First-principles data

amorphous InGaZnO4 of low density (5.24 g/cm³), O atom (bonded to 1 In and 2 Ga at 1.84 to 2.11 Å) (the higher in coupling of 2 such), defect-free, quenched sample 1 by r2SCAN with semicore states (remark: such values missed their lab check; a learned potential made the glass) → oxygen-17 quadrupolar coupling C_Q 5.10 MHz